Simulation summary

1. Al2 S1 Se1 (space group P-6m2), cell parameters taken from Ga<sub>2</sub>SeS: PBE+D3(BJ) lowest zone-center optical phonon frequency (negative if imaginary) 31.27 cm-1, average high-frequency dielectric constant 6.524
2. CsPbI2Br (space group P4/mmm), at 4 GPa: DFT (PBEsol) lowest zone-center optical phonon frequency (negative if imaginary) -27.77 cm-1
3. Ge2 Hf1 O8 Zr1 (space group I-4m2): MACE-MPA-0 (machine-learned potential) lowest zone-center optical phonon frequency (negative if imaginary) 114.2 cm-1
4. C4 Ge3 Si1 (space group P-43m), ε_[001] = +2%, uniaxial: DFT (PBEsol) lowest zone-center optical phonon frequency (negative if imaginary) 209.2 cm-1, average high-frequency dielectric constant 7.851, direction-averaged n(0) 2.802
5. barium silicide (BaSi<sub>2</sub>) (space group P6/mmm): DFT (PBEsol) lowest zone-center optical phonon frequency (negative if imaginary) -80.85 cm-1
6. CuAu-type LiBi, at 2 GPa: DFT (PBE) lowest zone-center optical phonon frequency (negative if imaginary) 203.7 cm-1
7. Br1 Ge2 P1, atomically thin sheet: MACE-MPA-0 (machine-learned potential) lowest zone-center optical phonon frequency (negative if imaginary) -41.40 cm-1
8. N2 Te1 Tl2 Zn3 (space group P6/mmm): MACE-MPA-0 (machine-learned potential) lowest zone-center optical phonon frequency (negative if imaginary) -238.2 cm-1
9. Se1 Te1 W1, atomically thin sheet, under an in-plane biaxial strain of +2%: PET-OMat-S (machine-learned potential) lowest zone-center optical phonon frequency (negative if imaginary) 135.1 cm-1
10. Au2 Mg1 (space group Fd-3m): DFT (PBEsol) lowest zone-center optical phonon frequency (negative if imaginary) -34.77 cm-1
11. niningerite (magnesium monosulfide), biaxial ε<sub>∥</sub> = -1%, (001) plane: DFT-LDA lowest zone-center optical phonon frequency (negative if imaginary) 237.4 cm-1, average high-frequency dielectric constant 5.510, direction-averaged n(0) 2.347, n<sub>e</sub> − n<sub>o</sub> 0.009; vs experimental value: unstrained MgS (Fm-3m): refractive index 2.268 (at 589 nm, 298 K); unstrained MgS (rock salt, Fm-3m): electronic permittivity 5.1
12. Ge1 Ni2 Zn1 (space group Fm-3m), at 1.5 GPa: DFT (PBEsol) lowest zone-center optical phonon frequency (negative if imaginary) 153.7 cm-1
13. KLiTe2 (space group P63/mmc), at 2 GPa: PBE+D4 lowest zone-center optical phonon frequency (negative if imaginary) -44.68 cm-1
14. lead zirconium oxide (PbZrO<sub>3</sub>) (space group P4mm), biaxial ε<sub>∥</sub> = -0.75%, (001) plane: DFT (PBE) lowest zone-center optical phonon frequency (negative if imaginary) -43.34 cm-1, average high-frequency dielectric constant 5.987; vs experimental value: unstrained PbZrO3 (Pbam): electronic permittivity 4.8
15. Al2 Ga1 Sb3 (space group I-4m2), ε_[001] = +1%, uniaxial: DFT (PBEsol) lowest zone-center optical phonon frequency (negative if imaginary) 53.19 cm-1
16. Ga1 In3 P4 (space group P-43m): DFT (PBEsol) lowest zone-center optical phonon frequency (negative if imaginary) 62.34 cm-1, n<sub>e</sub> − n<sub>o</sub> 0.000